formula & symmetry & case & method & remark & result \\
\hline
CaF2 & #225 & missing Ca atom (v_Ca), ground-state configuration in each charge state & HSE06 hybrid DFT & the supercell may bias an open shell's anisotropy; not checked against measurements & change in defect formation energy at -1.5% volumetric strain under hydrostatic deformation, charge state -1, Fermi level at the VBM 83 meV; change in defect formation energy at +1.5% volumetric strain under hydrostatic deformation, charge state -1, Fermi level at the VBM -95 meV; E_f(ε) − E_f(0) for charge state q = -1 with EF at the VBM, biaxial strain ε = -2% in the (001) plane, most favorable orientation 14 meV; E_f(ε) − E_f(0) for charge state q = -1 with EF at the VBM, biaxial strain ε = +2% in the (001) plane, most favorable orientation -429 meV; ΔE_form (-1% strain, uniaxial stress ∥ [110], q = -1, EF at VBM, most stable orientation) 4 meV; ΔE_form (+1% strain, uniaxial stress ∥ [110], q = -1, EF at VBM, most stable orientation) -54 meV \\
second transition state in the aqueous cleavage of the Si-N bond of SiH3-NHSiH3 (a cluster model of hydrogen-rich nitride or polysilazane) by HF & - & 3 further explicit waters, etchant at 1 mol/L, associative path; at this point: Si-N breaks & ωB97M-V/SMD//B3LYP-D4 & - & Wiberg bond order (WBO) of the silicon–nitrogen bond to the leaving group 0.09; partial charge on the central Si from IAO population analysis 1.07 e; intrinsic atomic orbital (IAO) charge of the departing nitrogen -1.02 e \\
c-In2O3 & - & Br on the O site (Br_O), charge +1, atom: O with 4 In at 2.07 to 2.24 Å, 4.4 Å from the defect & r2SCAN meta-GGA & - & ground-state Bader charge of O -1.27 e; shift in the QTAIM atomic charge of O from its value in the defect-free crystal 0.02 e \\
h-BN & P63/mmc & C on B's site next to C on N's site, at the measured lattice, charge +1, C2v symmetry, atom: the defect's C nearest to N, with 2 N and 1 C as neighbours & r2SCAN meta-GGA & - & single-atom spring constant k_max along the stiffest direction with all other atoms clamped 60.9 eV/Å²; second-largest eigenvalue of the single-atom Hessian (all other atoms frozen) 59.3 eV/Å²; minimum principal value of the onsite force-constant tensor Φii (all other atoms clamped) 17.7 eV/Å² \\
gas-phase dissociative electron attachment e⁻ + AlMe2(acac) → AlMe(acac) + CH3⁻ & - & acac: acetylacetonato & r²SCAN-D4//ωB97X-D3(BJ) & not checked against measurements & 0 K thermochemical threshold energy 3.61 eV \\
dissociation of adsorbed MoO(CH3)Cl2 into adsorbed Mo(CH3)Cl2 and O on Mo(110) & - & - & r²SCAN+rVV10//rev-vdW-DF2 & this method puts whole depositions too far uphill; a bond is so stretched that an adsorbate may be little more than its pieces & reaction energy at infinite separation of the adsorbed species -0.48 eV \\
4H-SiC & - & Sb on the C site (Sb_C), 4H, hexagonal carbon site, neutral defect with 1 unpaired electron & DFT (PBEsol) & from a small supercell, whose images affect the defect strongly; sensitive to a small gap between the defect's levels & on-site force constant of Sb along the softest direction 25.0 eV/Å²; intermediate principal value of the onsite force-constant tensor Φii of the antimony atom 25.5 eV/Å²; largest eigenvalue of the on-site force-constant matrix of Sb 25.9 eV/Å² \\
Si(NH2)3-NHSiF3 (solvent: water) & - & before reaction begins at the bond denoted by the dash & B3LYP-D4/C-PCM & - & Si–N distance to the leaving group 1.757 Å \\